First-principles data

Y3RhAgPdGa3 (space group P-6, No. 174), +1.5% uniaxial strain along [11-20]; HSE06 hybrid DFT; electronic DOS in a window of about ±0.2 eV centered on the Fermi energy: 0.620 states/eV per atom; ΔE vs. the undeformed cell: 0.716 meV atom⁻¹; σ (uniaxial, tension positive): 0.925 GPa
Zr7Te (space group Fm-3m); HSE06 hybrid DFT; theoretical electronic band gap: 0.00 eV
SrPr2Sc2O7 (space group I4/mmm); HSE06 hybrid DFT; magnetic moment: 0.33 Bohr magnetons per atom
Rb2K2AgAuAs2 (space group Pm, No. 6); revM11; theoretical electronic band gap: 5.57 eV
C6H4INO2 (space group P-1, No. 2), at 1.5 GPa; r2SCAN+D3(BJ) (remark: doubtful: two programs disagree under rVV10); harmonic average of the effective mass of holes over crystal directions: 1.384 m0
Fe4Co3Ni (space group I4/mmm, No. 139); BEEF-vdW (remark: doubtful: it includes the strain energy of another functional's geometry); formation enthalpy: -0.01 eV atom⁻¹
C2H8CaN2O4Te2 (space group P21/c, No. 14), at 8 GPa; rVV10; me*: 1.60 m0
C12H10Cl2HgN2O4 (space group P-1, No. 2); vdW-DF-cx (remark: doubtful); harmonic average of the effective mass of holes over crystal directions: 2.077 m0
Ni3CuIn2 (space group P3m1, No. 156); SevenNet-0 (machine-learned potential); wavenumber of the lowest-lying optical phonon at the Brillouin zone centre (negative if imaginary): 58.56 cm^-1
C4Cl3CoO4Ge (space group R3, No. 146), on the lattice of C4Cl3CoO4Si; DD-r2SCANH; theoretical direct gap Eg,dir: 6.699 eV
tetragonal SrHfO3 (space group I4/mcm), -0.75% uniaxial strain along [110]; GLLB-SC (remark: doubtful); harmonic average of the effective mass of holes over crystal directions: 2.507 m0
Ag2Sn3 (space group P63/mmc, No. 194); DFT (PBEsol); B0: 70 GPa